Simulation summary

PBEsol run on Al2ZnSe4 [P-42m] finished: lowest ω_opt(Γ) (< 0 if imaginary) = 77.19 cm⁻¹, orientationally averaged electronic relative permittivity εr,∞ = 6.660, n_avg (long-wavelength limit, mean over directions) = 2.581, signed birefringence (nε − nω) = 0.003